r²SCAN+U run on Mn2VF6 [P42/mnm] finished: rms atomic displacement of manganese per Cartesian direction at 298 K = 0.091 angstrom, rms atomic displacement of vanadium per Cartesian direction at 298 K = 0.082 angstrom, rms atomic displacement of fluorine per Cartesian direction at 298 K = 0.117 angstrom
DFT (r2SCAN) run on V8C7 [P4332] finished: rms atomic displacement of vanadium per Cartesian direction at 298 K = 0.050 angstrom, rms atomic displacement of carbon per Cartesian direction at 298 K = 0.056 angstrom
r²SCAN+rVV10 run on Ba2Bi2S5 [C2/m, No. 12] finished: rms atomic displacement of barium per Cartesian direction at 298 K = 0.120 angstrom, rms atomic displacement of bismuth per Cartesian direction at 298 K = 0.111 angstrom, rms atomic displacement of sulfur per Cartesian direction at 298 K = 0.122 angstrom
r²SCAN+rVV10 run on Ag2In2SeS3 [C2] finished: rms atomic displacement of silver per Cartesian direction at 298 K = 0.202 angstrom, rms atomic displacement of indium per Cartesian direction at 298 K = 0.133 angstrom, rms atomic displacement of selenium per Cartesian direction at 298 K = 0.143 angstrom, rms atomic displacement of sulfur per Cartesian direction at 298 K = 0.140 angstrom
DFT (r2SCAN) run on AgSc(CO3)2 [C2/c, No. 15] finished: rms atomic displacement of silver per Cartesian direction at 298 K = 0.140 angstrom, rms atomic displacement of scandium per Cartesian direction at 298 K = 0.082 angstrom, rms atomic displacement of carbon per Cartesian direction at 298 K = 0.091 angstrom, rms atomic displacement of oxygen per Cartesian direction at 298 K = 0.119 angstrom
r²SCAN+U run on BaMoF6 [P-1, No. 2] finished: rms atomic displacement of barium per Cartesian direction at 298 K = 0.102 angstrom, rms atomic displacement of molybdenum per Cartesian direction at 298 K = 0.089 angstrom, rms atomic displacement of fluorine per Cartesian direction at 298 K = 0.128 angstrom
DFT (r2SCAN) run on orthorhombic perovskite ZnGeO3 finished: rms atomic displacement of zinc per Cartesian direction at 298 K = 0.078 angstrom, rms atomic displacement of germanium per Cartesian direction at 298 K = 0.053 angstrom, rms atomic displacement of oxygen per Cartesian direction at 298 K = 0.072 angstrom
r²SCAN+rVV10 run on Ba6As3O [Cmc21, No. 36] finished: rms atomic displacement of barium per Cartesian direction at 298 K = 0.135 angstrom, rms atomic displacement of arsenic per Cartesian direction at 298 K = 0.137 angstrom, rms atomic displacement of oxygen per Cartesian direction at 298 K = 0.141 angstrom
r²SCAN+rVV10 run on BaLaCuS3 [Pnma, No. 62] finished: rms atomic displacement of barium per Cartesian direction at 298 K = 0.098 angstrom, rms atomic displacement of lanthanum per Cartesian direction at 298 K = 0.087 angstrom, rms atomic displacement of copper per Cartesian direction at 298 K = 0.120 angstrom, rms atomic displacement of sulfur per Cartesian direction at 298 K = 0.093 angstrom
DFT (r2SCAN) run on U2SiO8·2H2O [Fddd] finished: rms atomic displacement of uranium per Cartesian direction at 298 K = 0.086 angstrom, rms atomic displacement of hydrogen per Cartesian direction at 298 K = 0.229 angstrom, rms atomic displacement of silicon per Cartesian direction at 298 K = 0.077 angstrom, rms atomic displacement of oxygen per Cartesian direction at 298 K = 0.123 angstrom
DFT (r2SCAN) run on Mg3SeO6 [R-3, No. 148] finished: rms atomic displacement of magnesium per Cartesian direction at 298 K = 0.069 angstrom, rms atomic displacement of selenium per Cartesian direction at 298 K = 0.051 angstrom, rms atomic displacement of oxygen per Cartesian direction at 298 K = 0.070 angstrom
DFT (r2SCAN) run on LiCrS2 [P-3m1, No. 164] finished: rms atomic displacement of lithium per Cartesian direction at 298 K = 0.144 angstrom, rms atomic displacement of chromium per Cartesian direction at 298 K = 0.072 angstrom, rms atomic displacement of sulfur per Cartesian direction at 298 K = 0.077 angstrom
DFT (r2SCAN) run on delafossite LuAgO2 [R-3m] finished: rms atomic displacement of silver per Cartesian direction at 298 K = 0.131 angstrom, rms atomic displacement of lutetium per Cartesian direction at 298 K = 0.080 angstrom, rms atomic displacement of oxygen per Cartesian direction at 298 K = 0.084 angstrom
r²SCAN+U run on Ba2CrNbO6 [P63/mmc] finished: rms atomic displacement of barium per Cartesian direction at 298 K = 0.076 angstrom, rms atomic displacement of chromium per Cartesian direction at 298 K = 0.056 angstrom, rms atomic displacement of niobium per Cartesian direction at 298 K = 0.054 angstrom, rms atomic displacement of oxygen per Cartesian direction at 298 K = 0.080 angstrom
DFT (r2SCAN) run on delafossite LaCuO2 [R-3m, No. 166] finished: rms atomic displacement of lanthanum per Cartesian direction at 298 K = 0.094 angstrom, rms atomic displacement of copper per Cartesian direction at 298 K = 0.116 angstrom, rms atomic displacement of oxygen per Cartesian direction at 298 K = 0.100 angstrom
DFT (r2SCAN) run on Li3GaSiO5 [Pna21, No. 33] finished: rms atomic displacement of lithium per Cartesian direction at 298 K = 0.103 angstrom, rms atomic displacement of gallium per Cartesian direction at 298 K = 0.070 angstrom, rms atomic displacement of silicon per Cartesian direction at 298 K = 0.067 angstrom, rms atomic displacement of oxygen per Cartesian direction at 298 K = 0.082 angstrom